With r²SCAN, we obtain for CaCSbF (C2/m) a volume of 19.5 Å³/atom.
Calculations on Sr6Ge (Pm) with r²SCAN yield a formation energy of -0.25 eV/atom.
Calculations on CaBi2ZrS6 (P21/m) with r²SCAN yield a formation energy of -1.16 eV/atom.
Calculations on CaMnTiN3 (Cmcm) with r²SCAN yield a density of 4.28 g/cm³, an energy above competing phases of 226 meV/atom, a cohesive energy of 5.12 eV/atom and a states at Fermi level of 0.11 per eV per atom.